crystal  case  theory  remark  result
vacuum-separated HfO2 (100) slab containing 7 cation planes and constructed from the antipolar orthorhombic structure (space group Pbca)  indexed on a 10.0 × 5.2 × 5.0 Å cell, bare  HSE06 on r²SCAN+rVV10 geometries  not checked against measurements; the k-mesh can miss a band edge  ionization energy of the surface with the higher vacuum level 8.17 eV; depth of the valence band maximum below the lower of the two surface vacuum levels 7.93 eV; electron affinity (EA) at the higher-vacuum-level face 2.77 eV; depth of the conduction band minimum below the lower of the two surface vacuum levels 2.53 eV; calculated bandgap energy (counting any surface states) 5.40 eV
substrate-free Hf0.5Zr0.5O2 film with a thickness of 8 cation layers, cut parallel to the (100) plane of the polar Pca21 crystal  polar axis c, Hf and Zr in alternate planes, with 2 H2O taken up on each face per 26 Å² cell  one-shot HSE06 on r²SCAN+rVV10 orbitals and geometries  not checked against measurements; sensitive to the arrangement of H; the k-mesh can miss a band edge  ionisation potential at the positive polar surface 6.80 eV; ionisation energy at the polarisation's negative face 7.24 eV; electron affinity of the positive polar surface 1.12 eV; electron affinity of the negative polar surface 1.56 eV; calculated bandgap energy (counting any surface states) 5.68 eV